DFT results

Q: What does r2SCAN give for La4Hf3O12 in P-1, No. 2?
A: The bulk modulus is 156 GPa.

Q: What does r2SCAN give for BaCmSi4N7 in P63mc?
A: The electron density of states mass is 0.49 m_e, the effective density of conduction states at 300 K is 8.6e+18 per cm³, the distance to the next conduction band of its spin is 0.30 eV, the hole mass is 2.0 m_e, the hole density of states mass is 6.9 m_e and the effective density of valence states at 300 K is 4.6e+20 per cm³.